RuGe (Pm3̄m, no. 221), neutral B interstitial defect, 32 atoms per supercell by DFT-PBE → maximum host-atom displacement Δr_max 0.429 Å
Se (P3₁21, no. 152), neutral Cu interstitial defect, 27 atoms per supercell by DFT (LDA) → maximum host-atom displacement Δr_max 0.368 Å
ordered CdSn₀.₅Ge₀.₅O₃ (R3, no. 146), neutral Cu interstitial defect, 40 atoms per supercell by DFT-PBE → maximum host-atom displacement Δr_max 0.256 Å
rocksalt NaCl (Fm3̄m, no. 225), neutral O interstitial defect, 32 atoms per supercell by DFT-PBE → maximum host-atom displacement Δr_max 0.643 Å
pseudocubic In₂CdSe₄, neutral F interstitial defect, 28 atoms per supercell by DFT-PBEsol → maximum host-atom displacement Δr_max 0.207 Å
monoclinic WO₃ (P2₁/c, no. 14), neutral vacant O site (site 1 of 6), 32 atoms per supercell by DFT-PBEsol → maximum host-atom displacement Δr_max 0.430 Å
Ba2ZrTiO6 (Fm-3m), neutral Ba interstitial, 30-atom cell by DFT-r2SCAN → maximum host-atom displacement Δr_max 0.756 Å
Li6ZnO4 (P42/nmc), neutral H interstitial, 44-atom cell by DFT-PBE → maximum host-atom displacement Δr_max 0.362 Å
AlGaMgO₄ (Imma, no. 74), neutral H interstitial defect, 28 atoms per supercell by DFT-PBEsol → maximum host-atom displacement Δr_max 0.282 Å
orthorhombic CaH₂, neutral O interstitial defect, 48 atoms per supercell by DFT-PBE → maximum host-atom displacement Δr_max 0.932 Å
ordered Sn₀.₅Si₀.₅O₂ (Cmmm, no. 65), neutral vacant O site (3-fold site), 24 atoms per supercell by DFT-PBEsol → maximum host-atom displacement Δr_max 0.239 Å
GeSb2Se4 (R-3m), neutral Ge interstitial, under +1.5% of biaxial strain in the (0001) plane (on the ordered crystal's own axes), 28-atom cell by DFT-PBEsol → maximum host-atom displacement Δr_max 0.631 Å
LaYTa2O8 (P2), neutral O vacancy (site 2 of 4), 24-atom cell by DFT-PBE → maximum host-atom displacement Δr_max 0.296 Å
ordered Ge₀.₂₅Si₀.₇₅O₂ (C2, no. 5), neutral native O interstitial, 24 atoms per supercell by DFT-PBE → maximum host-atom displacement Δr_max 0.828 Å
ordered Hf₀.₇₅Zr₀.₂₅O₂ (P4̄2m, no. 111), neutral vacant O site (next to 2 Hf), 24 atoms per supercell by DFT-PBE → maximum host-atom displacement Δr_max 0.101 Å
Mg3CTe (Pm-3m), neutral H interstitial, 35-atom cell by DFT-PBEsol → maximum host-atom displacement Δr_max 0.221 Å
alpha-Ti (P63/mmc), neutral H interstitial, 36-atom cell by DFT-PBEsol → maximum host-atom displacement Δr_max 0.042 Å
orthorhombic SiSe₂, neutral native Se interstitial, +1.5% biaxial strain in the (100) plane, 36-atom supercell by rev-vdW-DF2 → maximum host-atom displacement Δr_max 0.906 Å
AlNaSi (Cmme, no. 67), neutral native Na interstitial, -1% biaxial strain in the (110) plane, 24-atom supercell by DFT-PBE → maximum host-atom displacement Δr_max 0.411 Å
marcasite-type RuAs₂ (Pnnm, no. 58), neutral N interstitial defect, 24 atoms per supercell by DFT-r2SCAN → maximum host-atom displacement Δr_max 0.260 Å
ordered Hf₀.₂₅Zr₀.₅Ti₀.₂₅O₂ (I4̄, no. 82), neutral vacant O site (4-fold site), 24 atoms per supercell by DFT-PBE → maximum host-atom displacement Δr_max 0.176 Å
trigonal Te (P3121), neutral F interstitial, 27-atom cell by PBE+D3(BJ) → maximum host-atom displacement Δr_max 0.155 Å
ordered Ga₀.₅Al₀.₅P (P4̄m2, no. 115), neutral H interstitial defect, 32 atoms per supercell by DFT-PBE → maximum host-atom displacement Δr_max 0.459 Å
diamond cubic Si, neutral native Si interstitial, 54 atoms per supercell by DFT-PBEsol → maximum host-atom displacement Δr_max 0.112 Å